Calculated properties

1. hexagonal Ga₂CuPtTi₂ (space group P6̄m2, No. 187): r2SCAN mean atomic volume 15.0 Å³ per atom
2. monoclinic ordered VI₁.₅Br₁.₅ (space group Pm, No. 6): HSE06 calculated band gap 1.85 eV
3. triclinic C₉H₁₁NO₃S (space group P1̄, No. 2): r2SCAN+rVV10 me* at 17° from the (010) plane normal 5.4 m_e, effective electron mass at 15° to the a direction 9.9 m_e, conduction-band effective mass at 5° from the normal to the (001) plane 41 m_e
4. orthorhombic Pd₃YLa (space group Cmcm, No. 63): r2SCAN interband imaginary permittivity ε″ at 3 eV 14, interband imaginary permittivity ε″ at 5 eV 6.4